Computed values

Crystal, Case, Functional, Remark, Result
alpha-Al₂O₃, "pair made of a Zn substitutional on Al and H at an interstitial site, net spin 0 μB at charge 0 and 1 μB at charge -1, in a metastable form at charge 0", DFT-r2SCAN, "one charge is never the lowest (negative U); one vibration describes it poorly; from an extrapolated curve; such barriers missed their lab check, and real ones can be far lower", "classical electron-capture energy barrier from the crossing of the configuration-coordinate curves, initial charge 0 0.48 eV; electron capture barrier from Marcus theory (initial charge state 0) 0.23 eV"
baddeleyite-type HfO₂, "Ni at an interstitial site, net spin 0 μB at charge 0 and 1 μB at charge -1", DFT-r2SCAN, "one charge is never the lowest (negative U); one charge would lose its carrier to a band; from an extrapolated curve; such barriers missed their lab check, and real ones can be far lower", "classical electron-capture energy barrier from the crossing of the configuration-coordinate curves, initial charge 0 0.22 eV; electron capture barrier from Marcus theory (initial charge state 0) 0.24 eV"
rutile (TiO₂), "Hg substitutional on Ti, net spin 0 μB at charge 0 and 1 μB at charge -1, in a metastable form at charge 0", DFT-HSE06, "one charge is never the lowest (negative U); depends on the cell's size; the host also self-traps holes; such barriers missed their lab check, and real ones can be far lower", "ΔE_b for hole capture, q = -1 (classical, from potential energy curves along the configuration coordinate) 0.00 eV; Marcus barrier for hole capture in charge state -1 0.01 eV"
AlN, "pair made of a Mg substitutional on Al and the Al vacancy, net spin 2 μB at charge -2 and 1 μB at charge -3", DD-r²SCAN, "the pair isn't bound at some charges; from an extrapolated curve; such barriers missed their lab check, and real ones can be far lower", "classical electron-capture energy barrier from the crossing of the configuration-coordinate curves, initial charge -2 1.86 eV"